Calculated properties

VNbGe4 (C2/m); DFT (r2SCAN) (remark: metallic, and in good metals electrons carry most of the heat); bulk over shear modulus 1.26; longitudinal sound speed 6.24 km/s; transverse sound speed 3.87 km/s; mean sound speed 4.27 km/s; Debye temperature 511 K; minimum lattice thermal conductivity 1.3 W/(m K)
K2NaVF6 (R-3m); r²SCAN+U; other spins edge below the valence band top 3.53 eV; other spins edge above the conduction band bottom 1.24 eV
Na3Nd2PmTe6 (C2/m); r²SCAN+rVV10 (remark: 4f levels left out); calculated band gap 1.37 eV
Zn5Ag (P-62m); DFT (r2SCAN) (remark: metallic, and in good metals electrons carry most of the heat); electronic thermal conductivity by Wiedemann Franz at 300 K 120 W/(m K); bulk over shear modulus 1.75; longitudinal sound speed 4.63 km/s; transverse sound speed 2.64 km/s; mean sound speed 2.93 km/s; Debye temperature 358 K; minimum lattice thermal conductivity 0.93 W/(m K)
Y4CaTe5 (I4/m); r²SCAN+rVV10; volume 29.3 Å³/atom
SnAgBa (P6_3/mmc); DFT (r2SCAN); interband ε2 (0.5 eV) 18; interband ε2 (0.75 eV) 14; interband ε2 (1 eV) 16; interband ε2 (1.25 eV) 19; interband ε2 (1.5 eV) 18; interband ε2 (2 eV) 8.4
Ga8RuY2 (P4/mmm); DFT (r2SCAN); absorption of a small sphere in water (400 to 700 nm) 12 μm²/μm³; absorption of a small sphere in water (700 to 1350 nm) 4.0 μm²/μm³
Fe2YBa3O9 (P3m1); r²SCAN+U shifted to the HSE06 gap; refractive index at long wavelengths 2.64; electronic permittivity 6.99; refractive index at 589 nm 2.20; birefringence at long wavelengths 0.068; birefringence at 589 nm 0.094; onset of direct absorption at 1 per μm 1.38 eV
GaRh2La2 (C2/c); DFT (r2SCAN); nearest neighbours (Rh–Ga) 2.59 Å; nearest neighbours (La–Rh) 2.92 Å
AlFe3Na4O8 (P1); r²SCAN+U; energy above hull 14 meV/atom; density 3.24 g/cm³
POCl3 (Pnma); r²SCAN+rVV10; shear modulus 6.8 GPa; Young's modulus 16.8 GPa; Poisson ratio 0.24; density 2.16 g/cm³; hydrostatic bulk modulus 10.7 GPa; universal anisotropy index 0.62
Sc2Y2C2N (C2/m); DFT (r2SCAN); electrons per atom (filled shells, N 2p) 4.2; band centre from the Fermi level (filled shells, N 2p) -3.46 eV